Q: What does r2SCAN meta-GGA give for the (001) surface of IrInO4 (P2/c) (5.3 Å film)?
A: The DOS within ~0.2 eV of E_F is 0.533 states/eV per atom.